## thermal atomic layer deposition of platinum on Pt(111) from platinum acetylacetonate (Pt(acac)2) and CH3CH2OH, doses: 10 Pa for 2 s then 100 Pa for 10 s, with 5 s purges, acac: acetylacetonate
a mean-field microkinetic model on r²SCAN+rVV10//rev-vdW-DF2 (worse than guessing on published processes) results
remark: this model missed its lab check; the model has no sink for the precursor's carbon, so any that stays limits growth; no growth of Pt, with solid C favoured; that may be false, as this functional puts deposition too far uphill
net Pt deposition per ALD cycle at 100 °C: 0.00 atoms/nm²
net Pt deposition per ALD cycle at 200 °C: 0.00 atoms/nm²
net Pt deposition per ALD cycle at 300 °C: 0.00 atoms/nm²
net Pt deposition per ALD cycle at 400 °C: 0.069 atoms/nm²

## Na-doped CdTe (F-43m, 4.5×10²⁰ cm⁻³, 3.12% of Cd sites substituted), periodic array of neutral dopants, at the undoped r2SCAN+rVV10 lattice, no spin-orbit coupling
HSE06 on r²SCAN geometries results
remark: this method missed its lab check
calculated bandgap shift upon doping, measured between the host-like band edges: 0.039 eV

## monoclinic YAl3N4 (space group Cm, No. 8), Au dopant on an Y site, an ordered alloy, with the pure elements as reservoirs
rev-vdW-DF2 with HSE06 band edges results
remark: not checked against measurements
formation energy with the Fermi level at midgap: 5.85 eV
most stable charge state with the Fermi level at midgap: -1 e

## orthorhombic Cu3Al (space group Pmmn, No. 59), suspended (100)-oriented film, 0.42 nm in thickness,, with the a axis shorter than b, 2 atomic layers
RPBE on rescaled r²SCAN geometries results
remark: not checked against measurements
energy per atom relative to the bulk crystal at 0 K: 0.400 eV per atom
surface excess energy based on nominal area at 0 K: 1.07 J m-2

## [Bi(NH3)3(H2O)5]3+ cation in aqueous media, dodecahedral, singlet
B3LYP-D4/C-PCM with 12 explicit outer waters results
mean Bi–N(ammine) distance: 2.429 Å
⟨r(Bi–OH2)⟩: 2.726 Å
hydrogen-bond number N_HB (donor: solute, acceptor: outer waters): 15
number of HOH···solute hydrogen bonds from the outer waters: 5

## hydroxylated (0001) surface of α-quartz SiO2 (geminal silanols, 9.7 OH/nm²), ordered monolayer of the silanetriol C6H3F5O3Si (O-H* + R-Si(OH)3 → O-Si(OH)2R* + H2O, R = pentafluorophenyl)
r²SCAN+rVV10 on rev-vdW-DF2 geometries results
remark: not checked against measurements; the silanes aren't cross-linked; a small difference, which magnifies errors; at one density or more, includes a rearrangement of the surface
differential reaction energy per molecule from 2.44 to 3.25 molecules/nm² (negative = favorable): -0.4 eV

## c-Si, pair made of Ge at a substitutional site and an interstitial C atom, net spin 1 μB at charge +1 and 0 μB at charge 0
r²SCAN + one-dimensional multiphonon theory with HSE06 coupling results
remark: from an extrapolated curve; other routes probably dominate; such values missed their lab check badly, and real capture can be far faster
direct multiphonon hole capture cross-section at 300 K, charge state 0: 7.3e-15 cm²

## surface reaction SiH3Cl* → SiH3* + Cl* over Si-terminated NiSi2(111) with a preadsorbed Cl density of 9.5 per nm², 1.15 nm² cell
rev-vdW-DF2 results
remark: the surface itself rearranges; the layer rearranges into a higher form than its reference, and a lower one may exist
Si-Cl bond length in the transition state (breaking bond): 2.38 Å
ν_imag of the transition state (magnitude, slab frozen): 216 cm-1
net adsorbate charge at the transition state from Bader analysis: -0.12 e
ZPE(TS) − ZPE(reactant state): -0.01 eV

## wurtzite AlN (space group P63mc, No. 186), pair made of a Ga dopant on an Al site and a Sc dopant on an Al site, charge 0, atom: Ga with 4 N at 1.93 to 1.95 Å, part of the defect
PBEsol ΔSCF on r²SCAN geometries results
remark: such values missed their lab check, which had only other elements
ΔE_B(Ga 2p) relative to Ga_Al (q = 0): -0.01 eV

## amorphous mixed oxide of indium, gallium and zinc in the atomic proportions 5:1:6, O atom (bonded to 3 In and 1 Zn; 3.98 Å from the defect) at interstitial H (charge +1; as a hydroxyl; nearest metals In at 2.5 Å, In at 2.6 Å, In at 2.7 Å, Ga at 2.7 Å and Zn at 3.0 Å)
HSE06 on r²SCAN geometries results
remark: such values missed their lab check; a learned potential made the glass
¹⁷O quadrupolar coupling constant C_Q: 2.22 MHz

## reaction AlH(CH3)2* → Al(CH3)2* + H* on Al/Sc-terminated Al3Sc(111) precovered with 2.5 (MeCp) per nm², 2.03 nm² cell
rev-vdW-DF2 results
remark: this method puts whole depositions too far uphill; the surface itself rearranges; the layer rearranges into a higher form than its reference, and a lower one may exist; may include a further rebuilding of the surface
ΔE_r (each adsorbed species calculated separately): -0.14 eV

## hexagonal GeO2, Gd dopant on a Ge site
DD-RSH-CAM results
remark: a further charge may be stable; this method missed its lab check
lower end of the stable charge-state range: -1 e

## amorphous In-Zn oxide (In:Zn = 2:1), In atom (bonded to 5 O; 3.63 Å from the defect) at an O vacancy (charge +2; the missing O was bonded to 4 In and 1 Zn; nearest metals In at 2.3 Å, In at 2.3 Å, Zn at 2.4 Å, In at 2.4 Å and In at 2.5 Å)
HSE06 on r²SCAN geometries results
remark: such values missed their lab check, which had only other elements; a learned potential made the glass
QCC C_Q for In-115: 233 MHz

## cubic OsAl (space group Pm-3m, No. 221), vacancy-mediated Fe diffusion, on Al's site, paired with a vacancy of Al, rich limits set by the pure elements or spontaneous vacancies, ignoring other compounds
optB86b-vdW on r²SCAN geometries results
remark: the same calculation in r2SCAN missed its lab check; diffusion in real samples may be far faster
Os-rich activation energy for diffusion via equilibrium vacancies: 6.31 eV
Al-rich activation energy for diffusion via equilibrium vacancies: 7.05 eV

## amorphous In2O3 (a-In2O3), O atom (bonded to 4 In; 3.43 Å from the defect) at interstitial H (charge +1; as a hydroxyl; nearest metals In at 2.5 Å, In at 2.6 Å, In at 2.6 Å, In at 3.0 Å and In at 3.4 Å)
DFT (r2SCAN) results
remark: such values missed their lab check; a learned potential made the glass
¹⁷O quadrupolar coupling constant C_Q: 1.17 MHz
EFG tensor asymmetry: 0.64

## hydroxylated monoclinic HfO2(-111), with 2.3 terminal OH and 2.3 bridging OH per nm², reaction O-H* + Sb(OEt)3 → O-Sb(OEt)2* + EtOH (first ligand exchange), 1.31 nm² cell
r²SCAN+rVV10 results
remark: this method missed its lab check on barriers; crowded by its periodic images; other bonds change too; the saddle may be that of another motion
activation energy from the adsorbed state: 0.54 eV
apparent barrier referenced to separated reactants: -1.96 eV
reverse barrier from the adsorbed products: 0.30 eV

## Ir_Si defect 0.6 Å beneath the Co/Si-terminated (100) surface of CoSi
RPBE on rescaled rev-vdW-DF2 geometries results
remark: the same calculation in rev-vdW-DF2 missed its lab check on pure metals
segregation energy E_seg with respect to the same type of site at a depth of 4.4 Å (negative if this site is favoured): -0.66 eV

## cleavage of the Si-H bond of Si(OSiH3)(SiH3)2-H by H2O with H3PO4 assistance in water (model of the native oxide of Si), 3 further explicit waters, etchant at 1 mol/L, an alternative to the lowest path found, associative path
PBE0-D3(BJ)/SMD//B3LYP-D4 results
remark: this method missed its lab check
Gibbs free energy of activation ΔG‡ at 25 °C for the greatest climb from the reactants or any previously reached minimum: 92.1 kJ/mol

## 4H-SiC (space group P63mc, No. 186), pair made of a F dopant on a C site and a vanadium dopant on a Si site, 4H polytype, charge 0, spin 1, on the hexagonal site of Si and the quasi-cubic site of C, about Cs symmetry, nucleus: V with 1 F at 1.95 Å and 3 C at 1.99 to 2.01 Å, part of the defect and with the most spin
hybrid DFT (HSE06) results
remark: transition-metal guests' couplings missed their lab check; the orbital term is left out, and may be large
isotropic part of the ⁵¹V A tensor: -60.9 MHz
axial anisotropy (A_∥ − A_iso)/2 of the ⁵¹V hyperfine tensor: -33.3 MHz

## hydroxylated wurtzite ZnO(0001) with a bridging OH density of 5.6 × 10¹⁴ cm⁻², surface O atom (bonded to H and Zn, and to C of the adsorbate; donating an H bond to O; 0.6 Å above the adsorbate-free surface's top heavy atom) beside intact adsorbed HCOOH, coverage 0.92 per nm²
r²SCAN+rVV10 results
remark: the slab has an unscreened polarization field; at best metastable, as a reacted form is lower; a bond of the surface opens
oxygen–hydrogen bond length: 1.00 Å
oxygen–zinc bond length: 2.06 Å
r(O_surf–C_ads): 1.48 Å
r(H···O) as hydrogen-bond donor: 1.69 Å

## a-ZrO2 on a-Al2O3, O atom (bonded to 1 H at 0.97 Å and 3 Zr at 2.18 to 2.31 Å; bonded to the added H; 4.0 Å into the amorphous ZrO2 from the interface) at interstitial H (charge +1; 4.1 Å into the amorphous ZrO2 from the interface) in a stack
PBEsol ΔSCF on HSE06 geometries results
remark: atoms' shifts narrowly missed their lab check; one small model of the interface
XPS binding-energy shift of O 1s from the same atom's defect-free value: 2.19 eV
O 1s initial-state shift referenced to the same atom without the defect: 1.37 eV
final-state component of the O 1s CLS vs. the same atom in the defect-free cell: 0.82 eV

## bare (100) facet of MgO, ligand transfer O* + PF5 → O-PF4* + F*, which hands F to a top Mg atom (originally bonded to 5 O), 1.41 nm² cell
r²SCAN+rVV10 results
remark: the saddle covers only part of the step; the saddle may be that of another motion
ΔZPE of activation from the adsorbed state: -0.04 eV
zero-point contribution to the energy of the transition state above the separated reactants: 0.01 eV

## cubic Ge (space group Fd-3m, No. 227), substitutional Bi on the Ge site at a perfect screw dislocation, Burgers vector 1/2⟨110⟩, line along ⟨110⟩, core structure: glide set, reconstructed with a double period, one defect per 16.1 Å of line
DFT (r2SCAN) results
remark: this method missed its lab check in Si; the clean core has a lower form, which was corrected for; the clean dislocation would itself be charged
defect–dislocation binding energy (>0 attractive), Fermi level 48% up the band gap, core charge 0, bulk charge +1: 0.44 eV

## silicon vacancy near the interface of pseudomorphic silicon on Si0.75Ge0.25(001), 7.6 Å into the Si0.75Ge0.25 from interface 1, at a site bonded to 1 Ge + 3 Si
TASK results
remark: one site in one model; shallow levels aren't counted; a broken-symmetry spin state
stable charge state at the VBM of Si0.75Ge0.25: 0.00 e
stable charge q at the Si0.75Ge0.25 conduction-band edge Fermi level position: -2 e

## layered hexagonal (held flat) GaN with Be on 8.33% of the cation sites and Hf on 8.33% of the cation sites, stress-free, one quasi-random Ga40Be4Hf4N48 cell
r²SCAN+rVV10 results
average effective coordination number of Ga: 3.5
average bond length of Ga: 1.939 Å
average effective coordination number of Be: 3.0
average bond length of Be: 1.754 Å
average effective coordination number of Hf: 4.3
average bond length of Hf: 2.053 Å

## cubic Mo (space group Im-3m, No. 229), Si_Mo-C_i pair, 108-site supercell, 2.40 Å apart, sharing no host neighbours, C beside 5 Mo
DFT (r2SCAN) results
relaxation volume change ΔV_rel on pairing: 0.8 Å³
greatest distance moved by a host atom: 0.35 Å
QTAIM atomic charge q(Si): -0.28 e
d_min(Si-Mo): 2.67 Å
Si off-site displacement: 0.11 Å
QTAIM atomic charge q(C): -1.46 e

## polar orthorhombic ZrO2 (space group 29) with cation-site Be at 3.12% and compensating O vacancies on 1.56% of the O sublattice, clamped to the polar phase's (001) plane at -2% biaxial strain, in its own lowest orientation, one quasi-random Zr31BeO63 cell
DFT (r2SCAN) results
remark: not checked against measurements
smallest pseudocubic lattice constant: 4.987 Å
middle pseudocubic lattice parameter: 5.180 Å
longest edge of the pseudocubic cell: 5.282 Å

## clean GaSb(110) surface, reaction PH3(g) → PH2* + H* (dissociative adsorption; PH2 goes to the Ga atom and H to the Sb atom) at two bonded surface atoms (bare Ga and bare Sb), 1.58 nm² cell
r²SCAN+rVV10 results
zero-point vibrational energy (ZPVE) correction to the barrier height, measured from the adsorbed state: -0.12 eV
zero-point vibrational contribution to the energy of the activated complex, relative to the separated reactants: -0.05 eV
ΔZPE_ads before reaction: 0.07 eV
ΔE_ZPE of the product state, referenced to the separated reactants: -0.01 eV

## outward diffusion of N at the Mo/Si-terminated tetragonal MoSi2(110) surface, the most weakly bound atom of an adsorbed layer of 9.3 N atoms/nm² (5 per cell), with the others left on the surface, from its most stable site up to 2.15 Å deep to that on the surface
rev-vdW-DF2 results
remark: not checked against measurements; the layer reconstructs the surface, and other reconstructions may be lower; a whole plane shifted sideways, so it may depend on the slab's size
E_a (overall, without ZPE): 1.78 eV
change in the energy barrier on including zero-point energy: -0.03 eV
preexponential factor A at 300 °C: 8.9e+12 s⁻¹

## amorphous Ga-Zn-O with Ga:Zn = 5:1, H on metal at an O vacancy holding one H (charge -1; with two electrons trapped on metals)
LAK on r²SCAN geometries results
remark: such values missed their lab check, which had only other elements; a learned potential made the glass; some sites include a lasting rearrangement of the glass
⟨abs(C_Q)⟩ of ²H over 8 sites bonded to 1 Ga and 1 Zn: 0.067 MHz

## grain-boundary diffusion of B in the bcc W Σ13 (510)[001] symmetric tilt boundary
DFT (r2SCAN) results
remark: this method missed its lab check
energy of B in the substitutional position above its ground-state configuration there: 2.63 eV
energy of the B interstitial relative to the lowest-energy B configuration there: 0.00 eV

## anatase TiO2, Ti vacancy, net spin 2 μB at charge 0 and 1 μB at charge -1, in a metastable form at charge -1
DFT (r2SCAN) results
remark: one charge is never the lowest (negative U); from an extrapolated curve; such values missed their lab check
E_rel (q = -1, from the q = 0 geometry): 1.44 eV
Huang–Rhys factor in charge state -1, starting from the geometry of charge state 0: 37